First-principles data

At the r²SCAN+rVV10 with HSE06 band edges level, W on Ge's site in Ge4Se3S in P-1 (an ordered alloy, on the 2i site with 1 S + 2 Se neighbours at a mean 2.53 Å) (remark: a charge may not be stable; such peaks were too low in GaN) shows a peak emission energy Eem for hole capture at charge -1 (if radiative) of 0.60 eV.
According to r²SCAN+rVV10 with HSE06 band edges, selenium-site tellurium (TeSe) in cristobalite-like GeSe2 in I-42d (remark: may be too deep; such peaks were too low in GaN) has a peak emission energy Eem for hole capture at charge -2 (if radiative) of 1.25 eV.